Calculated properties

ordered ZrNbSn₀.₅Ge₀.₅ in No. 63 by GGA-PBEsol (remark: doubtful: the cell and its end members may not have kept one structure) → enthalpy of mixing ΔH_mix from the I4/mmm end members ZrNbSn and ZrNbGe 34.12 meV atom⁻¹
ordered ZrNbSn₀.₂₅Ge₀.₇₅ in No. 38 by r²SCAN (remark: doubtful: the cell and its end members may not have kept one structure) → enthalpy of mixing ΔH_mix from the I4/mmm end members ZrNbSn and ZrNbGe 23.11 meV atom⁻¹